Calculations on RuFe3C4 (space group R3) with PET-OMat-S (machine-learned potential) yield a formation energy from the elements of 0.5 eV/atom.

With PBEsol, we obtain for a sheet of ZrVSe2Te2 (remark: doubtful) a net magnetization of 0.2 Bohr magnetons per atom.